Calculated properties

Crystal & Space group & Case & Functional & Result \\
\hline
Pd8ZnIn2 & - & (110) surface slab, ~12 Å thick, indexed on the ordered crystal's axes, outermost In replaced by Tl & PBEsol & mean NN distance 2.656 Å; separation of the outermost nuclei along the surface normal 10.90 Å; distance from a substituted site to the nearest host atom in the film 2.735 Å \\
Ta4Nb5 & I4/mmm, tetragonal & (100) surface, 9.8 Å thick layer & r2SCAN & mean NN distance 2.770 Å; slab thickness between the outermost nuclei 7.922 Å; separation of the closest pair of atoms 2.723 Å \\
Ti5Pt4Pd & P4/mmm & (110) surface, 3.9 Å film & r2SCAN & mean NN distance 2.655 Å; slab thickness between the outermost nuclei 2.294 Å; separation of the closest pair of atoms 2.607 Å \\
HfWO4 & I41md, tetragonal & (110) surface, 9.6 Å thick layer & r2SCAN & mean NN distance 1.931 Å; slab thickness between the outermost nuclei 9.516 Å; separation of the closest pair of atoms 1.816 Å \\
rutile MoO2 & P42/mnm & (101) surface, 5.2 Å film & r2SCAN & mean NN distance 1.871 Å; slab thickness between the outermost nuclei 3.898 Å; separation of the closest pair of atoms 1.845 Å \\
Mg3Ru & I4/mmm, tetragonal & (100) surface, 10.2 Å thick layer & r2SCAN & mean NN distance 2.735 Å; separation of the closest pair of atoms 2.556 Å \\
LuCoO3 perovskite & - & (100) surface, 10.8 Å thick layer & r2SCAN & mean NN distance 1.940 Å; slab thickness between the outermost nuclei 9.956 Å; separation of the closest pair of atoms 1.829 Å \\
Rb2AgBiCl6 & I4/m, tetragonal & (100) surface, 14.6 Å thick layer & HSE06 & mean NN distance 2.749 Å; slab thickness between the outermost nuclei 13.84 Å; separation of the closest pair of atoms 2.445 Å \\